DFT results

CSe2 (P42/mnm), started as P42/mnm by r2SCAN+rVV10 -> energy relative to the Pbcn phase 11.43 meV per atom